First-principles data

Calculations on Fe_Ti in rutile TiO2 (No. 136) (net spin moment: 4 μB for charge 0, 5 μB for charge -1) with HSE (remark: depends on the cell's size; such barriers missed their lab check, and real ones can be far lower) yield a classical thermal barrier for electron capture from the 1D configuration-coordinate model, starting charge state 0 of 0.36 eV.